According to PET-OMat-S (machine-learned potential), trigonal intermetallic MgScIr2Ga2 (space group #164) has a bulk modulus K of 119 GPa.